Calculated properties

HSE06 predicts that the (0001) surface of tungsten sulfoselenide (WSeS) (space group No. 164) (top layer S, then W, from the bulk band edges) has a VBM depth below vacuum of 5.59 eV.

HSE06 predicts that the (10-13) surface of Ba3OS2 (space group P-3m1) (ending in half a plane of O over Ba, from the bulk band edges) has a VBM depth below vacuum of 4.38 eV.

r2SCAN gives the (011̄2) surface of 15R-zinc sulfide (space group No. 160) (top layer half a layer of S, then Zn, S and Zn, from the bulk band edges) a VBM depth below vacuum of 6.50 eV. Measurements on ZnS (phase not stated) find an ionisation energy of 7.5 eV (photothreshold).

r2SCAN predicts that the (021) surface of titanyl sulfate (TiO(SO₄)) (space group No. 15) (top layer O (out of TiO), then half a layer of O, S (out of O₂S), 2 O, O, Ti, O, half a layer of O and S, from the bulk band edges) has a VBM depth below vacuum of 10.20 eV.

r2SCAN gives the (110) surface of cubic Sn₂K₂O₃ (top layer half a layer of K₂Sn₂, then O, from the bulk band edges) a VBM depth below vacuum of 1.97 eV.

r²SCAN+rVV10 predicts that the (001) surface of RbCdBr3 (space group Pnma) (ending in Br over Rb, from the bulk band edges) has a VBM depth below vacuum of 6.48 eV.

r²SCAN+rVV10 predicts that the (010) surface of C₆H₅Br₃Se (space group No. 15) (top layer half a layer of Br, then 2 Se, from the bulk band edges) has a VBM depth below vacuum of 6.68 eV.

HSE06 gives the (110) surface of mullite-type Al₅O₉B (top layer O (out of AlO₂), then AlO (out of AlO₂) and Al, from the bulk band edges) a VBM depth below vacuum of 9.19 eV.

HSE06 predicts that the (010) surface of CaV₂O₆·4H₂O (space group No. 2) (top layer H, then O (out of OH), H (out of OH), H and O, from the bulk band edges) has a VBM depth below vacuum of 7.51 eV.

r2SCAN gives the (100) surface of gadolinium aluminate perovskite (space group No. 62) (top layer 2 O, then Gd, Al₂O₂, Gd, 2 O, 2 O, Gd and Al₂O, from the bulk band edges) a VBM depth below vacuum of 7.00 eV.

HSE06 predicts that the (001) surface of GaMg₂CuS₄ (space group No. 121) (top layer half a layer of Mg, then 2 S, from the bulk band edges) has a VBM depth below vacuum of 7.34 eV.

r²SCAN+rVV10 gives the (001) surface of TbCsSiS₄ (space group No. 19) (top layer Cs, then S, from the bulk band edges) (remark: 4f levels left out) a VBM depth below vacuum of 3.97 eV.

r2SCAN predicts that the (101) surface of stannite-type CoCu₂SiS₄ (top layer half a layer of Co, then S, from the bulk band edges) has a VBM depth below vacuum of 5.71 eV.

HSE06 gives the (110) surface of GaIn₇O₁₂ (space group No. 15) (top layer InO₂, then Ga₂O₂, from the bulk band edges) a VBM depth below vacuum of 7.35 eV.

r²SCAN+U gives the (001) surface of VHfO₄ (space group No. 12) (top layer O, then O and HfV, from the bulk band edges) a VBM depth below vacuum of 6.49 eV.

r2SCAN gives the (101̄) surface of GaSi₃C₃N (space group No. 6) (top layer C, then Si, from the bulk band edges) a VBM depth below vacuum of 6.72 eV.

r²SCAN+rVV10 gives the (11-1) surface of C10H8CoN2S2 (space group C2/c) (ending in H (out of CoH) over C, N, H (out of CH), C, half a plane of C, H, C (out of CH), C, C4H4S2, CN, H, Co (out of CoH) and CoH, from the bulk band edges) a VBM depth below vacuum of 5.82 eV.

r2SCAN gives the (001) surface of CaNb2O6 (space group C2/m) (ending in O over Nb, O and O, from the bulk band edges) a VBM depth below vacuum of 6.83 eV.

HSE06 gives the (100) surface of Mn2TiO4 (space group P4322) (ending in half a plane of O over Mn3Ti, from the bulk band edges) a VBM depth below vacuum of 5.73 eV.

r2SCAN predicts that the (110) surface of silver gallium sulfide (AgGaS₂) (space group No. 33) (top layer AgS, then Ag, from the bulk band edges) has a VBM depth below vacuum of 6.46 eV.

HSE06 predicts that the (101̄0) surface of Ge₃TeSe₂ (space group No. 156) (top layer half a layer of GeSe, then GeTe, from the bulk band edges) has a VBM depth below vacuum of 4.85 eV.

r2SCAN predicts that the (111) surface of half-Heusler TiCoAs (space group F-43m) (ending in As over Co, from the bulk band edges) has a VBM depth below vacuum of 5.57 eV.

r²SCAN+rVV10 predicts that the (100) surface of Sc₂GeTe₄ (space group No. 12) (top layer half a layer of Ge, then Te, from the bulk band edges) has a VBM depth below vacuum of 4.87 eV.

HSE06 gives the (11-20) surface of CuCrO2 (space group R-3m) (ending in CuCrO2 over CuCrO2, from the bulk band edges) a VBM depth below vacuum of 5.28 eV.